{"compound": "monoclinic CaCoTeO5", "space_group": "C2/c", "method": "r2SCAN+U shifted to the HSE06 gap", "static index of refraction (electronic only)": 1.90, "ion-clamped dielectric constant": 3.60, "real part of the complex refractive index at 589 nm": 1.94, "birefringence in the long-wavelength limit": 0.055, "589 nm birefringence": 0.061, "Abbe's number": 25}
{"compound": "C11H12F2N4O3", "space_group": "P21", "method": "r2SCAN+rVV10", "E_above_hull [meV per atom]": 290, "cohesion energy [eV/atom]": 4.80, "crystallographic density D_x [g/cm³]": 1.66}
{"compound": "tetragonal ZrTi2Pt4Sb4", "space_group": "I-42m", "method": "r2SCAN meta-GGA", "pressure derivative of the band gap [meV/GPa]": 1.1, "calculated band gap volume deformation potential [eV]": -0.14, "calculated direct-gap volume deformation potential a_V [eV]": -0.38, "B [GPa]": 129}
{"compound": "orthorhombic Mg2BN2Cl", "space_group": "Pbca", "method": "r2SCAN meta-GGA", "occupation n_2p per B atom": 1.4, "centroid of the occupied B 2p PDOS (E_VBM = 0) [eV]": -2.90, "occupation n_2p per N atom": 4.6, "centroid of the occupied N 2p PDOS (E_VBM = 0) [eV]": -1.99, "occupation n_3p per Cl atom": 5.7, "centroid of the occupied Cl 3p PDOS (E_VBM = 0) [eV]": -2.60}